First-principles data

HSE06 on r2SCAN+rVV10 geometries run on a bilayer of WSSe (S-W-Se from the bottom) on WSSe (Se-W-S from the bottom) in AbA BcB stacking, sites lettered from the bottom, anions in capitals, in an applied vertical field D/ε0, positive upward, atoms held fixed, steps are vacuum above minus below, without the applied field's own drop (remark: not checked against measurements) finished: electrostatic potential jump at a displacement field of -2 V/nm = -2166.7 mV, electrostatic potential jump at a displacement field of 0 V/nm = -57.0 mV, electrostatic potential jump at a displacement field of 2 V/nm = 2052.4 mV
HSE06 on r2SCAN+rVV10 geometries run on 4-layer WS₂ with AbA BcB AbA BcB stacking, stacking written from the bottom layer up, anion sites capitalized, field D/ε0 applied normal to the layers, positive toward the top, no relaxation in the field, top vacuum referenced to bottom vacuum after subtracting the applied potential ramp (remark: not checked against measurements) finished: electrostatic potential jump at a displacement field of -2 V/nm = -4082.5 mV, electrostatic potential jump at a displacement field of 0 V/nm = -47.3 mV, electrostatic potential jump at a displacement field of 2 V/nm = 3987.8 mV
rev-vdW-DF2 run on 4-layer stack of BN in Ab Bc Ab Bc stacking, stacking written from the bottom layer up, anion sites capitalized, field D/ε0 applied normal to the layers, positive toward the top, no relaxation in the field, top vacuum referenced to bottom vacuum after subtracting the applied potential ramp (remark: not checked against measurements) finished: electrostatic potential jump at a displacement field of -2 V/nm = -1540.4 mV, electrostatic potential jump at a displacement field of -1 V/nm = -703.5 mV, electrostatic potential jump at a displacement field of -0.4 V/nm = -201.1 mV, electrostatic potential jump at a displacement field of 0 V/nm = 133.8 mV, electrostatic potential jump at a displacement field of 0.4 V/nm = 468.4 mV, electrostatic potential jump at a displacement field of 1 V/nm = 970.8 mV
HSE06 on r2SCAN+rVV10 geometries run on AbA BcB-stacked MoSe₂ bilayer at 0° twist, stacking written from the bottom layer up, anion sites capitalized, field D/ε0 applied normal to the layers, positive toward the top, no relaxation in the field, top vacuum referenced to bottom vacuum after subtracting the applied potential ramp (remark: not checked against measurements) finished: electrostatic potential jump at a displacement field of -2 V/nm = -2255.7 mV, electrostatic potential jump at a displacement field of 0 V/nm = -46.4 mV, electrostatic potential jump at a displacement field of 2 V/nm = 2162.8 mV
DFT (LDA) run on 1L-MoSe₂ on 1L-WSe₂ (antiparallel, AbA BaB), sites lettered from the bottom, anions in capitals, strained to a common lattice, in an applied vertical field D/ε0, positive upward, atoms held fixed, steps are vacuum above minus below, without the applied field's own drop (remark: not checked against measurements) finished: electrostatic potential jump at a displacement field of -2 V/nm = -2293.3 mV, electrostatic potential jump at a displacement field of -1 V/nm = -1168.9 mV, electrostatic potential jump at a displacement field of -0.4 V/nm = -494.2 mV, electrostatic potential jump at a displacement field of 0 V/nm = -44.8 mV, electrostatic potential jump at a displacement field of 0.4 V/nm = 404.8 mV, electrostatic potential jump at a displacement field of 1 V/nm = 1079.1 mV
DFT (LDA) run on AbA BcB-stacked WSe₂ bilayer at 0° twist, stacking written from the bottom layer up, anion sites capitalized, field D/ε0 applied normal to the layers, positive toward the top, no relaxation in the field, top vacuum referenced to bottom vacuum after subtracting the applied potential ramp (remark: not checked against measurements) finished: electrostatic potential jump at a displacement field of -2 V/nm = -2311.9 mV, electrostatic potential jump at a displacement field of -1 V/nm = -1189.2 mV, electrostatic potential jump at a displacement field of -0.4 V/nm = -515.8 mV, electrostatic potential jump at a displacement field of 0 V/nm = -66.7 mV, electrostatic potential jump at a displacement field of 0.4 V/nm = 382.4 mV, electrostatic potential jump at a displacement field of 1 V/nm = 1055.7 mV
HSE06 on r2SCAN+rVV10 geometries run on antiparallel ZrSe₂ homobilayer with the stacking sequence AbC AcB, stacking written from the bottom layer up, anion sites capitalized, field D/ε0 applied normal to the layers, positive toward the top, no relaxation in the field, top vacuum referenced to bottom vacuum after subtracting the applied potential ramp (remark: not checked against measurements) finished: electrostatic potential jump at a displacement field of -2 V/nm = -1994.6 mV, electrostatic potential jump at a displacement field of 0 V/nm = 55.4 mV, electrostatic potential jump at a displacement field of 2 V/nm = 2106.2 mV
HSE06 on r2SCAN+rVV10 geometries run on antiparallel HfSe₂ homobilayer with the stacking sequence AbC AcB, stacking written from the bottom layer up, anion sites capitalized, field D/ε0 applied normal to the layers, positive toward the top, no relaxation in the field, top vacuum referenced to bottom vacuum after subtracting the applied potential ramp (remark: not checked against measurements) finished: electrostatic potential jump at a displacement field of -2 V/nm = -1983.8 mV, electrostatic potential jump at a displacement field of 0 V/nm = 51.4 mV, electrostatic potential jump at a displacement field of 2 V/nm = 2087.4 mV